DFT results

A cobalt-for-iron substitution (Co_Fe) in a sheet of F₆FeY (25% Co) was studied in r2SCAN meta-GGA, where its net magnetic moment of the simulation cell (spin only) equals 19 Bohr magnetons and its maximum atom-resolved spin moment equals 4.187 Bohr magnetons.